Calculated properties

Ga2Te5 (digallium pentatelluride) (C2/m), 2D form, 1 ML / PET-OMAD-S+D3(BJ) (machine-learned potential) / energy of cleavage: 0.63 J/m2
ordered In0.5Ga0.5Se0.5Te0.5 (P3m1) / mTASK / theoretical widest gap in the density of states around EF: 0.799 eV / theoretical HOMO-LUMO gap: 0.799 eV
Ti2Nb2C3(001) (C2/m), 5.3 Å thick layer / r²SCAN+SOC / electronic density of states near the Fermi level (within about 0.2 eV): 0.743 states/eV per atom
Pb3CdSeTe3 (Cm) / PBEsol / me*: 0.17 m0
In3Ga2P2As3 (Imm2), Sn substituting for Ga (next to 4 As), 1 in 6 / HSE06 / theoretical widest gap in the density of states around EF: 0.714 eV / theoretical HOMO-LUMO gap: 0.000 eV
ReFe (Pmma) / BLYP / theoretical bandgap: 0.00 eV
SrCa2Ga2 (P4/mbm) / MACE-MPA-0 (machine-learned potential) (remark: doubtful: it relaxed to a cell whose proportions differ from the given one's by over 8%) / cell volume per atom: 30.0 Å³/atom
VMoF6 (R-3) / HSE06 / cell volume per atom: 14.1 Å³/atom
Sr5Sn2, (001) thin film, ≈8 Å thick, Sn → Pb substitution at the outermost Sn sites / WC / electron affinity: 2.95 eV
Sr2SbBr, (001) film, about 10 Å thick ({100} on the underlying cubic axes), with P for the outermost Sb / MS-B86bl / electron affinity: 1.80 eV
Y3Sc2InN6 (Cmmm) / vdW-DF-cx / orientationally averaged effective hole mass (harmonic average): 0.332 m0
VPd(100) (Pnma), 9.2 Å thick layer / PBEsol / electronic density of states near the Fermi level (within about 0.2 eV): 1.054 states/eV per atom / near-EF spin polarization: 11.98 % / maximum site-projected spin moment: 1.346 Bohr magnetons
Sr3Ca4 (I4/mmm), neutral strontium vacancy defect (VSr) (next to 6 Ca and 8 Sr), 35 atoms per supercell / HISS / electronic density of states near the Fermi level (within about 0.4 eV): 1.022 states/eV per atom
Co3Si (P63/mmc), rhenium replacing silicon (ReSi), on 1 of 6 sublattice sites / r2SCAN / electronic density of states near the Fermi level (within about 0.4 eV): 1.072 states/eV per atom
Cd2Zn5S6Te (R3m), neutral copper interstitial defect (Cu_i), pure-element reservoirs, 42-atom supercell / HSE06 (remark: doubtful: it includes the strain energy of another functional's geometry) / defect formation enthalpy ΔHf: 2.47 eV
SrCuSi3 (I4mm) / PBEsol / electronic density of states near the Fermi level (within about 0.4 eV): 0.227 states/eV per atom